Computed values

Q: What does RPBE//rev-vdW-DF2 give for CCHCH₂CCCHCHC/Rh(211) (remark: the same calculation in rev-vdW-DF2 missed its lab check)?
A: The formation energy (against CH4(g) and H2(g)) is 10.42 eV.

Q: What does optB88-vdW//rev-vdW-DF2 give for cyclo[C(CH(CH₃)₂)CH₂CH₂CH(CH₃)CHCH]/Ru(101̄1) adsorption system (remark: the same calculation in rev-vdW-DF2 missed its lab check)?
A: The formation energy (against CH4(g) and H2(g)) is 5.74 eV.

Task: estimate the HSE06 (relaxed in HSE06) result for interstitial F in amorphous InGaZnO4 (at a site where it rests at charge -1 as a fluoride ion, with F bonded to Zn at 2.03 Å, Zn at 2.06 Å, In at 2.23 Å, Fermi level at the conduction band minimum, against ½F2) (remark: a learned potential made the glass; not checked against measurements; one site in one model).
Answer: formation energy (charge -1) -3.57 eV

Task: estimate the rev-vdW-DF2 result for cyclo[CCCHCHCH] adsorbate on the Si-terminated PtSi(011) facet (axes b < a < c) (remark: this method missed its lab check).
Answer: formation energy (against CH4(g) and H2(g)) 6.05 eV

Task: estimate the HISS result for interstitial hydrogen near the interface of SiO₂ with Si₀.₇₅Ge₀.₂₅(110) pseudomorphically strained to Si (0.1 Å into the Si0.75Ge0.25 from interface 2, bonded to 2 Si at charge +1, bonded to 1 Si at charge -1, Fermi level at the VBM of Si0.75Ge0.25, against H2 molecules) (remark: one site in one model; its depth differs with its charge; not checked against measurements).
Answer: formation energy (charge +1) 0.64 eV

Q: What does optB88-vdW//rev-vdW-DF2 give for SiF₂N(CH₃)₂* on Si-terminated TaSi₂(101̄2) (remark: the same calculation in rev-vdW-DF2 missed its lab check)?
A: The formation energy (against CH4(g), NH3(g), SiH4(g), HF(g) and H2(g)) is -2.86 eV.

Task: estimate the r2SCAN result for substitutional hydrogen on an oxygen site, H_O, in amorphous indium gallium zinc oxide (In:Ga:Zn = 5:1:3) (averaged across sites, E_F at the CBM, relative to half the O₂ and half the H₂ energies) (remark: a learned potential made the glass; not checked against measurements).
Answer: formation energy (charge +1) 2.85 eV

Task: estimate the r2SCAN result for a hole-induced peroxide defect (self-trapped holes, net charge +2) in amorphous In-Ga-Zn oxide of atomic ratio In:Ga:Zn = 3:1:1 (on atoms within a few Å of an O site at the top of the valence band, originally bonded to Ga at 1.83 Å, Zn at 2.03 Å, In at 2.10 Å, Fermi level at the conduction band minimum, against the perfect film) (remark: a learned potential made the glass; not checked against measurements, and a related check on crystals missed; one site in one model; the holes would rather be in the valence band).
Answer: formation energy (charge +2) 2.68 eV

Q: What does optB88-vdW//rev-vdW-DF2 give for CH₃C(CH)(CH₃)NH₂/Ni(111) (remark: the same calculation in rev-vdW-DF2 missed its lab check)?
A: The formation energy (against CH4(g), NH3(g) and H2(g)) is 2.33 eV.

Q: What does r²SCAN+rVV10//rev-vdW-DF2 give for NBN/Ir(111) (remark: the same calculation in rev-vdW-DF2 missed its lab check)?
A: The formation energy (against NH3(g), BH3(g) and H2(g)) is 0.52 eV.

Q: What does r2SCAN give for a Si vacancy near the interface of HfO2/SiO2 on Si0.75Ge0.25(001) strained to Si (1.7 Å into the Si0.75Ge0.25 from interface 1, the upper (001) face of Si0.75Ge0.25 against SiO2, at a site bonded to 1 Ge + 3 Si, Fermi level at the VBM of Si0.75Ge0.25, against Si) (remark: one site in one model; a nearby site is lower; a lower state of another sort isn't counted; includes a wider rearrangement of the stack; not checked against measurements)?
A: The formation energy (charge 0) is 3.16 eV.

Q: What does HSE06 give for N_O in amorphous In-Ga-Zn-O (In:Ga:Zn = 3:2:1) (O site originally coordinated by two Ga (1.85, 1.88 Å) and one In (2.20 Å), Fermi level at the CBM, referenced to ½N₂ and ½O₂) (remark: a learned potential made the glass; not checked against measurements, and a related check on crystals missed; a single hole may be bound too weakly; one site in one model)?
A: The formation energy (charge 0) is 4.54 eV.

Task: estimate the optB88-vdW//rev-vdW-DF2 result for CFO/W(110) (remark: the same calculation in rev-vdW-DF2 missed its lab check).
Answer: formation energy (against H2O(g), CH4(g), HF(g) and H2(g)) 0.68 eV

Task: estimate the optB88-vdW//rev-vdW-DF2 result for SiClN(C(CH3)(NCH3))(CH3) adsorbed on Sc/Si-terminated ScSi(010) (axes c < a < b) (remark: the same calculation in rev-vdW-DF2 missed its lab check; the program warned about an electronic state; some starts fell apart, so it may be short-lived).
Answer: formation energy (against CH4(g), NH3(g), SiH4(g), HCl(g) and H2(g)) 0.77 eV

Task: estimate the RPBE//rev-vdW-DF2 result for TaCp(CO)3 adsorbed on Al-terminated Al3Ta(110) (remark: the same calculation in rev-vdW-DF2 missed its lab check).
Answer: formation energy (against Ta(s), CH4(g), H2O(g) and H2(g)) 11.76 eV

Q: What does HISS give for N on O's site in amorphous In-Zn oxide (In:Zn = 1:2) (mean over sites, Fermi level at the conduction band minimum, against ½N2 and ½O2) (remark: a learned potential made the glass; not checked against measurements, and a related check on crystals missed; a single hole may be bound too weakly)?
A: The formation energy (charge 0) is 4.80 eV.